{"compound": "scandium indium sulfide Sc2InS", "space_group": "R-3m", "system": "interchange of one In atom and one Sc atom, charge: 0", "method": "DFT (r2SCAN)", "E_f (close antisite pair) [eV]": 3.45}
{"compound": "Al4CO4", "space_group": "Cmc21", "system": "interchange of one C atom and one O atom, charge: 0", "method": "DFT (r2SCAN)", "E_f (close antisite pair) [eV]": 3.80}
{"compound": "Na2UO4", "space_group": "Pbam", "system": "Na and U on each other's sites, charge: 0", "method": "DFT (r2SCAN)", "E_f (close antisite pair) [eV]": 4.34}
{"compound": "LaBiO4", "space_group": "C2/c", "system": "Bi and La on each other's sites, charge: 0", "method": "DFT (r2SCAN)", "E_f (close antisite pair) [eV]": 1.90}
{"compound": "SnPO3F", "space_group": "P21/c", "system": "interchange of one F atom and one O atom, charge: 0", "method": "r2SCAN+rVV10", "E_f (close antisite pair) [eV]": 0.75}
{"compound": "8H-ZnS", "space_group": "P63mc", "system": "interchange of one S atom and one Zn atom, charge: 0", "method": "DFT (r2SCAN)", "remark": "ends as another defect, in which an exchanged atom lies far from the site that it was given", "E_f (close antisite pair) [eV]": 7.37}
{"compound": "trirutile Ta2VO6", "system": "interchange of one Ta atom and one V atom, charge: 0", "method": "r2SCAN+U", "E_f (close antisite pair) [eV]": 0.79}
{"compound": "A15 Nb3Ga", "space_group": "Pm-3n", "system": "Ga and Nb on each other's sites, charge: 0", "method": "DFT (r2SCAN)", "E_f (close antisite pair) [eV]": -0.09}